First-principles data

Bi2CaMg2 (space group P-3m1), +1.5% biaxial strain in the (0001) plane; DFT (LDA); elastic strain energy: 3.783 meV per atom; average in-plane stress (σ_xx + σ_yy)/2 (tensile > 0): 1.364 GPa
rutile O2Sn, -3.6% biaxial strain in the (100) plane; DFT-r2SCAN; elastic strain energy: 28.57 meV per atom; average in-plane stress (σ_xx + σ_yy)/2 (tensile > 0): -10.53 GPa
Ag4CaP2 (space group Cmmm), +0.8% biaxial strain in the (001) plane; PET-MAD-S 1.6 (machine-learned potential); elastic strain energy: 0.836 meV per atom; average in-plane stress (σ_xx + σ_yy)/2 (tensile > 0): 0.875 GPa
delafossite CuInO2, +1.5% uniaxial strain along [11-20], other dimensions held; DFT-r2SCAN; elastic strain energy: 1.777 meV per atom; uniaxial normal stress (compression negative): 2.737 GPa
BaHMgP (space group P63mc), -2% biaxial strain in the (0001) plane; DFT-PBEsol; elastic strain energy: 6.131 meV per atom; average in-plane stress (σ_xx + σ_yy)/2 (tensile > 0): -2.189 GPa
Sc2InAlN4 (space group R-3m), +2% uniaxial strain along [0001], other dimensions held; PET-MAD-S 1.6 (machine-learned potential); elastic strain energy: 5.979 meV per atom; uniaxial normal stress (compression negative): 8.673 GPa
ordered Ga0.5Al0.5As0.5Sb0.5 (space group Pmm2), -1% biaxial strain in the (001) plane; LAK; elastic strain energy: 1.520 meV per atom; average in-plane stress (σ_xx + σ_yy)/2 (tensile > 0): -0.992 GPa
SSe2Y2 (space group Immm), -3% biaxial strain in the (100) plane; DFT-PBEsol; elastic strain energy: 21.38 meV per atom; average in-plane stress (σ_xx + σ_yy)/2 (tensile > 0): -4.459 GPa
Y2Sc3In2N7 (space group R3m), -4.5% biaxial strain in the (0001) plane, other dimensions held; PET-OMat-S (machine-learned potential); elastic strain energy: 78.19 meV per atom; average in-plane stress (σ_xx + σ_yy)/2 (tensile > 0): -23.96 GPa
Al4CO4 (space group Cmc21), +1% biaxial strain in the (001) plane, other dimensions held; DFT-r2SCAN; elastic strain energy: 2.577 meV per atom; average in-plane stress (σ_xx + σ_yy)/2 (tensile > 0): 3.277 GPa
pyrite-type MgO2, -3% biaxial strain in the (001) plane; DFT-r2SCAN; elastic strain energy: 17.22 meV per atom; average in-plane stress (σ_xx + σ_yy)/2 (tensile > 0): -10.25 GPa
zincblende BN, -0.5% biaxial strain in the (111) plane; PET-OMAD-S (machine-learned potential); elastic strain energy: 0.926 meV per atom; average in-plane stress (σ_xx + σ_yy)/2 (tensile > 0): -5.049 GPa